Calculated properties

CoNi3Si8 (Cmmm) by GFN1-xTB (tight binding) → mean atomic volume 15 Å³ per atom
Zr12AlSi5C6 (P-62m) by PET-OMAD-S (machine-learned potential) (remark: without LO-TO splitting) → ω_max(Γ) 601 cm^-1
Ag2HgSiSe4 (Pmn21) by PET-OMAD-S (machine-learned potential) → VRH shear modulus G 14.00 GPa, Young's modulus (Voigt–Reuss–Hill average) 38.54 GPa, polycrystalline Poisson's ratio ν (Hill average) 0.376, polycrystalline longitudinal sound velocity 3.346 km/s, S-wave velocity of the polycrystalline material 1.490 km/s, Debye temperature from elastic constants 171.1 K
FeRb2F5 (P4/mmm), +3% strain along [001], no Poisson relaxation by HSE06 hybrid DFT → net spin moment 0.0 μB per atom
Co6Hf4Mg3Li (Pm) by r2SCAN meta-GGA → E_form 0.1 eV/atom
Cu2B2S3Se (Pc), +3% axial strain in the [100] direction by AM05+U → calculated smallest valence-to-conduction band gap at the same k-point 1.824 eV
Ti2LaBaS5 (P4/mmm) by vdW-DF3-opt2 → mean atomic volume 22 Å³ per atom
Cu3Fe4YO12 (Im-3), up-up-down-down spin configuration by DFT-LDA → maximum site-projected spin moment 1.344 Bohr magnetons, energy relative to the FM-initialized state 42.56 meV per Fe atom
PdRu2CoGe4 (Pm) by DFT (PBEsol) → net spin moment 0.0 μB per atom
NiMoW2 (Fm-3m) by r2SCAN meta-GGA → mean atomic volume 15 Å³ per atom
CoRb3H6 (Fm-3m) by MACE-MPA-0 (machine-learned potential) → bulk modulus B0 25 GPa
PdFe3 (P2/m) by rev-vdW-DF2 → E_form 0.1 eV/atom
AlCu4 (P2_13), (001) in-plane biaxial strain of +3% by r2SCAN meta-GGA → reflectivity R(λ = 589 nm) 66.58 %, refractive index at a wavelength of 589 nm 2.396, refractive index at a wavelength of 193 nm 1.103, k (193 nm) 1.731
HfCu2P2 (P-3m1), (0001) in-plane biaxial strain of -1.5% by HSE06 hybrid DFT → calculated VBM–CBM gap 0.0 eV
In5AgY6 (Cmmm), +0.8% axial strain in the [001] direction by r2SCAN meta-GGA → mean atomic volume 26 Å³ per atom
AsS2 (C2/m) by r2SCAN+D3(BJ) → calculated VBM–CBM gap 1.1 eV
cadmium ferrite (Imma) by HSE03 → calculated VBM–CBM gap 2.3 eV [experiment: CdFe2O4 (Fd-3m): band gap 2.3 eV]
AuLiH2S2 (Pm), 3 GPa by HSE06 hybrid DFT → calculated VBM–CBM gap 1.7 eV
Pb2Co2Ir2ZrHf (P-4m2) by r2SCAN meta-GGA (remark: doubtful: it relaxed to a cell whose proportions differ from the given one's by over 8%) → bulk modulus B0 169 GPa
AgPt6Zr (Amm2) by DFT (PBEsol) → mean atomic volume 16 Å³ per atom
H4MnAs3NS6 (R3), (0001) in-plane biaxial strain of +2.25% by r2SCAN meta-GGA (remark: doubtful) → directionally averaged hole effective mass (harmonic mean) 2.256 m_e
alpha-PbO2 (Pbcn), +1.6% uniaxial strain along [001], other dimensions held by optPBE-vdW → calculated VBM–CBM gap 0.0 eV [experiment: unstrained PbO2 (β, P42/mnm): optical gap 1.7 eV]
Ag3Ba2YO6 (P4/mmm), 12 GPa by DFT (PBEsol) → mean density of states in a window of roughly ±0.4 eV centred on EF 0.098 states/eV per atom
KCN (R3m), at 10 GPa by BLYP → calculated VBM–CBM gap 4.4 eV
Mn2La2CGe2 (C2/m) by PET-OMat-S (machine-learned potential) → mean atomic volume 19 Å³ per atom
WCrPb2O6 (Fm-3m), +1.6% axial strain in the [110] direction by HSE06 hybrid DFT → maximum site-projected spin moment 2.667 Bohr magnetons
C16H10HgN4O2 (P-1), 4.5 GPa by HSE06+D3(BJ) → calculated VBM–CBM gap 2.2 eV
WNb4 (C2/m) by MACE-MPA-0 (machine-learned potential) → mean atomic volume 18 Å³ per atom
Ta4Zr4TeSe3 (I4mm) by rVV10 (remark: without LO-TO splitting) → ω_max(Γ) 247 cm^-1
NiAs-type MgTe (P63/mmc) by TASK → calculated VBM–CBM gap 2.8 eV [experiment: MgTe (phase not stated): band gap 3.49 eV]
Mg3CrN4 (C2/m) by HSE06 hybrid DFT → mass density 3.265 g/cc, ⟨dNN⟩ 1.850 Å, lattice parameter a 9.213 Å, length of lattice vector b 6.960 Å, c-axis lattice parameter 5.745 Å, cell angle beta (conventional cell) 92.02 °
Al2In3PSb4 (Cm), [010], [001] shear strain component = +4.5% by r2SCAN meta-GGA → energy difference ΔE with respect to the unstrained lattice 4.852 meV atom⁻¹, shear stress τ 1.132 GPa